Ba-Mn-Sn compound BaMn2Sn2 (I4/mmm, #139) by optB86b-vdW (remark: doubtful: it includes the strain energy of another functional's geometry) => heat of formation -0.17 eV atom⁻¹
PF4 (P1), on the lattice of AsF4 by HSE06+D3(BJ) => calculated minimum direct energy gap 7.539 eV
potassium thallium indium fluoride KTlInF7 (Immm, #71), Imm2-ordered, unlike-pair fraction 100% by DFT-r2SCAN => heat of formation -2.58 eV atom⁻¹
C9H11ClN2O (P-1, #2), under 1 GPa by SCAN+rVV10 (remark: doubtful) => average electron effective mass 4.85 m₀
MgCdSeTe (R3m, #160), biaxial ε∥ = -2%, (10-10) plane by evGW0@PBEsol => calculated E_gap 1.93 eV
Ge2TiSiO8 (Pmmm, #47) by DFT (LDA) => hole eff. mass (directional harmonic avg.) 1.515 m₀
CrPd3 (I4/mmm), -0.8% biaxial strain in the (001) plane by rMS-RPBEl => near-Fermi-level density of states (DOS, window half-width ≈ 0.2 eV) 1.159 states/eV per atom, spin polarisation near the Fermi level 62.71 %, highest spin magnetic moment among all atomic sites 3.275 μB, E_strain 1.046 meV per atom, mean in-plane stress σ∥ (positive = tensile) -1.323 GPa
manganese iron germanide MnFeGe (Pmmn, #59) by DFT-PBEsol => net magnetic moment μ 1.58 μB per atom
Ni-Au-In-Bi compound NiAu2InBi (P3m1, #156) by MACE-MPA-0 (machine-learned potential) (remark: without LO-TO splitting) => highest Γ-point phonon frequency 162 cm⁻¹
molybdenum cobalt iridium silicide MoCo2IrSi5 (Cm, #8) by DFT (LDA) => near-Fermi-level density of states (DOS, window half-width ≈ 0.2 eV) 0.329 states/eV per atom
MnRh2SeO8 (P2/m) by MACE-MPA-0 (machine-learned potential) (remark: doubtful) => mean atomic volume 11.0 A^3/atom
In4BP5 (I-4m2, #119) by DFT-HSE06 => calculated E_gap 0.96 eV
zinc mercury selenide Zn3Hg2Se5 (R3m, #160) by DFT-r2SCAN => mean atomic volume 25.3 A^3/atom
Ru-Pt-Ni compound Ru4PtNi (Cm, #8), Cm-ordered, unlike-pair fraction 38% by MACE-MPA-0 (machine-learned potential) => ΔE vs. Amm2 order -4.589 meV per atom
lanthanum palladium oxide La4PdO7 (C2/m, #12), -0.5% axial strain in the [001] direction by PET-OMAD-S (machine-learned potential) => E_strain 0.177 meV per atom, uniaxial stress (+ tensile, − compressive) -0.757 GPa
Co-Ag-Cu compound Co4AgCu (Amm2, #38) by PBEsol+DMFT => calculated E_gap 0.00 eV